First-principles data

## P-4m2 Si₃Ge with 3.8×10²⁰ B atoms/cm³ occupying 1.04% of the Si positions, ordered-alloy host, neutral dopant superlattice, 4 Si nearest neighbors, lattice fixed at the undoped r2SCAN value, -42m site, without SOC
TASK on r2SCAN geometries results
remark: not checked against measurements; another form is close in energy, and other methods may prefer it
Fermi level below the valence band edge: 0.208 eV
Fermi level below the conduction band edge: 0.933 eV

## CdTe (F-43m) at a substitutional Na doping level of 2.3×10²⁰ cm⁻³ (Cd-site dopant fraction x = 1.56%), neutral dopant repeated periodically, cell clamped at the dopant-free r2SCAN+rVV10 lattice, SO coupling ignored
r2SCAN meta-GGA results
remark: not checked against measurements
Fermi level below the valence band edge (undoped host with as many holes in jellium): 0.081 eV

## GaAlAs2 (P-4m2) with Zn on 6.25% of the Al sites (6.8×10²⁰ cm⁻³), ordered alloy, periodic array of neutral dopants, at the undoped r2SCAN lattice, no spin-orbit coupling
TASK on r2SCAN geometries results
remark: not checked against measurements
Fermi level below the valence band edge: 0.183 eV
Fermi level below the conduction band edge: 2.118 eV

## InSb (F-43m) with Si on 3.12% of the Sb sites (4.5×10²⁰ cm⁻³), periodic array of neutral dopants, at the undoped r2SCAN+rVV10 lattice, no spin-orbit coupling
LAK on r2SCAN geometries results
remark: not checked against measurements
Fermi level below the valence band edge (undoped host with as many holes in rigid bands): 0.198 eV
density of states at the Fermi level (undoped host with as many holes in rigid bands): 3.6e+21 per eV per cm³

## crystalline SiGe (F-43m) containing 6.25 Be_Ge impurities per hundred Ge sites (1.5×10²¹ cm⁻³), ordered alloy, neutral dopants in a periodic supercell, undoped r2SCAN lattice parameters, without SOC
r2SCAN meta-GGA results
remark: not checked against measurements
Fermi level below the valence band edge (undoped host with as many holes in rigid bands): 0.673 eV
density of states at the Fermi level (undoped host with as many holes in rigid bands): 7.8e+21 per eV per cm³

## crystalline BAs (F-43m) containing 3.12 Si_As impurities per hundred As sites (1.1×10²¹ cm⁻³), regularly spaced neutral dopants, constrained to the pristine r2SCAN cell, no SO coupling
HSE06 on r2SCAN geometries results
remark: not checked against measurements
Fermi level below the valence band edge (undoped host with as many holes in rigid bands): 0.385 eV
density of states at the Fermi level (undoped host with as many holes in rigid bands): 4.7e+21 per eV per cm³

## InSb (F-43m) at a substitutional Be doping level of 9.0×10²⁰ cm⁻³ (In-site dopant fraction x = 6.25%), neutral dopant repeated periodically, cell clamped at the dopant-free r2SCAN+rVV10 lattice, SO coupling ignored
LAK on r2SCAN geometries results
remark: not checked against measurements
Fermi level below the valence band edge (undoped host with as many holes in rigid bands): 0.305 eV
density of states at the Fermi level (undoped host with as many holes in rigid bands): 4.9e+21 per eV per cm³

## 2H-MoS₂:Nb (P63/mmc, [Nb] = 5.8×10²⁰ cm⁻³, 3.12% of Mo sites), bulk layered compound, periodic impurities in the neutral charge state, lattice vectors from r2SCAN+rVV10 before doping, SOC off
HSE06 on r2SCAN+rVV10 geometries results
remark: not checked against measurements
Fermi level below the valence band edge (undoped host with as many holes in rigid bands): 0.343 eV
density of states at the Fermi level (undoped host with as many holes in rigid bands): 2.7e+21 per eV per cm³